Calculated properties

When the (001) surface of Sr2PbO4 (space group Pbam) is calculated with r²SCAN, the γ_surf is 0.98 J m-2. We ran r²SCAN on ScV3O9(10-2) surface (space group #11) and found that its γ_surf is 0.48 J m-2.